- Al3Rh8Mn4Si (Pm-3m): GGA-PBEsol ΔE_mix vs. Fm-3m MnRh2Al and Fm-3m MnRh2Si -19.84 meV/atom